Calculated properties

* aluminium nitride (AlN), Ga–Zn defect pair (Ga(Al)–Zn(Al)), charge 0, spin 1/2, about Cs symmetry, nucleus: N with 4 Al at 1.89 to 1.90 Å, 2.92 Å from the atom with the most spin, mean of 2 alike: HSE ¹⁴N A-tensor eigenvalue of smallest magnitude 0.04 MHz, principal component of A(¹⁴N) with the second-largest magnitude 0.07 MHz, largest-magnitude principal value of the ¹⁴N hyperfine tensor 7.51 MHz, part of the ¹⁴N hyperfine constant a_iso due to core-electron spin polarization -2.37 MHz